We ran r²SCAN on a neutral carbon interstitial defect (Cᵢ) in NbO-type MoN (24-atom supercell, Mo-rich conditions) and found that its formation energy is 0.13 eV. We ran HSE on Mo₃W₄ (110) (C2/m, No. 12) (4.3 Å thick layer) (remark: doubtful: it includes the strain energy of another functional's geometry) and found that its surface energy is 3.65 J m⁻².